DFT results

Calculations on orthorhombic ordered In0.6Al0.4P0.4As0.6 (space group Imm2) (+1.5% [100]/[001] shear strain) with hybrid DFT (HSE06) yield a calculated band gap of 1.46 eV.